With r2SCAN+D3(BJ), we obtain for Sn_Bi (site 2 of 4) in alpha-bismuth(I) iodide (C2/m) (6.25% Sn doping) a unit-cell parameter a of 14.62 Å, a b-axis lattice constant of 4.396 Å, a c-axis length of 20.30 Å, an average distance from the impurity site to the 3 nearest atoms of 2.958 Å and a lattice volume change on a per-atom basis of 0.039 %. With GGA-PBEsol, we obtain for rhombohedral Ge4C (R-3m) a unit-cell parameter a of 3.713 Å and a c-axis length of 46.08 Å. Calculations on P substituting for Ge in Al2GeS (I-42d) (1 in 8) with r²SCAN yield a unit-cell parameter a of 5.561 Å, a c-axis length of 11.14 Å, an average distance from the impurity site to the 4 nearest atoms of 2.374 Å and a lattice volume change on a per-atom basis of -1.329 %. Calculations on Tl substituting for In in wolframite InTaO4 (P2/c) (25% Tl) with HSE yield a unit-cell parameter a of 4.864 Å, a b-axis lattice constant of 5.827 Å, a c-axis length of 5.181 Å, an average distance from the impurity site to the 6 nearest atoms of 2.232 Å and a lattice volume change on a per-atom basis of 1.382 %. With HSE, we obtain for C_Si in HP-clinoenstatite magnesium metasilicate (substitution level 1/8) a unit-cell parameter a of 9.380 Å, a b-axis lattice constant of 8.824 Å, a c-axis length of 4.969 Å, an average distance from the impurity site to the 4 nearest atoms of 1.413 Å and a lattice volume change on a per-atom basis of -1.886 %. Calculations on Sn_Ir (12-fold site) in tetragonal Ir3Si (I4/mcm) (substitution level 1/24) with r²SCAN yield a unit-cell parameter a of 5.301 Å, a c-axis length of 7.926 Å, an average distance from the impurity site to the 12 nearest atoms of 2.790 Å and a lattice volume change on a per-atom basis of 1.527 %. Measurements on Li2O (fluorite, Fm-3m) find a density of 2.01 g/cm³ (X-ray). With HSE, we obtain for tetragonal dilithium oxide (P42/mnm) a unit-cell parameter a of 4.271 Å, a c-axis length of 3.052 Å, a calculated density of 1.783 g/cm^3, an avg. NN distance rNN of 1.886 Å and a minimum interatomic distance of 1.886 Å. Calculations on monoclinic NiIn2Te4 (C2) with GGA-PBEsol yield a unit-cell parameter a of 8.406 Å, a b-axis lattice constant of 11.94 Å, a c-axis length of 5.913 Å, a calculated density of 6.274 g/cm^3, an avg. NN distance rNN of 2.563 Å and a Ni–neighbour distance averaged over the 4 closest atoms of 2.457 Å. Calculations on Ge_In (site 2 of 3) in orthorhombic Ba2Zn3In4Ga (C222) (substitution level 1/12) with GGA-PBEsol yield a unit-cell parameter a of 6.546 Å, a b-axis lattice constant of 6.567 Å, a c-axis length of 11.36 Å, an average distance from the impurity site to the 4 nearest atoms of 2.671 Å and a lattice volume change on a per-atom basis of -1.008 %. With r²SCAN, we obtain for Ti2AlC (R3m) a unit-cell parameter a of 3.049 Å and a c-axis length of 20.66 Å. With r²SCAN, we obtain for rhombohedral CuGaTi2O6 (R3) a unit-cell parameter a of 5.071 Å and a c-axis length of 13.71 Å. Calculations on orthorhombic CuBiSF2 (Cmcm) with HSE yield a unit-cell parameter a of 3.854 Å, a b-axis lattice constant of 13.19 Å, a c-axis length of 7.223 Å, a calculated density of 6.196 g/cm^3, an avg. NN distance rNN of 2.256 Å and a Bi–neighbour distance averaged over the 8 closest atoms of 2.546 Å. Calculations on TiNb2B2 (P4/mbm) with r²SCAN yield a unit-cell parameter a of 6.124 Å, a c-axis length of 3.276 Å, a calculated density of 6.903 g/cm^3, an avg. NN distance rNN of 2.204 Å and a minimum interatomic distance of 1.827 Å. Experimentally, TiSe2 (hexagonal, P-3m1) has a density of 5.26 g/cm³. Calculations on cubic titanium(IV) selenide (Fd-3m) with r²SCAN yield a unit-cell parameter a of 10.27 Å, a calculated density of 5.047 g/cm^3, an avg. NN distance rNN of 2.560 Å and a minimum interatomic distance of 2.560 Å. Calculations on P_S (site 3 of 3) in monoclinic ordered ZnS0.5Se0.5 (Pm) (substitution level 1/6) with r²SCAN yield a unit-cell parameter a of 6.727 Å, a b-axis lattice constant of 3.913 Å, a c-axis length of 9.625 Å, an average distance from the impurity site to the 4 nearest atoms of 2.313 Å and a lattice volume change on a per-atom basis of 0.100 %. Calculations on Pt_Ir (5-fold site) in orthorhombic LaIr2SnGe (Cmme) (substitution level 1/12) with r²SCAN yield a unit-cell parameter a of 6.271 Å, a b-axis lattice constant of 6.255 Å, a c-axis length of 10.45 Å, an average distance from the impurity site to the 5 nearest atoms of 2.568 Å and a lattice volume change on a per-atom basis of 0.262 %.